Computed values

CoNiGe2 (Pmn21) by MACE-MPA-0 (machine-learned potential) => heat of formation -0.28 eV/atom
W3Re (Immm) by PBEsol => heat of formation 0.05 eV/atom
Ba2SbNbTe6 (P-3m1) by r2SCAN (remark: doubtful: it includes the strain energy of another functional's geometry) => heat of formation -0.83 eV/atom
In4TeSeS2 (P3m1) by r²SCAN+D3(BJ) => heat of formation -0.63 eV/atom
K3LaI6 (Fm-3m) by PBEsol => heat of formation -1.55 eV/atom
MnPdNi6 (P4/mmm) by MACE-MPA-0 (machine-learned potential) => heat of formation -0.03 eV/atom
Li2SnO2 (P-3m1) by PBE (remark: doubtful: it includes the strain energy of another functional's geometry) => heat of formation -1.38 eV/atom
Ti3Hf2C2N3 (Cm) by PBEsol => heat of formation -1.56 eV/atom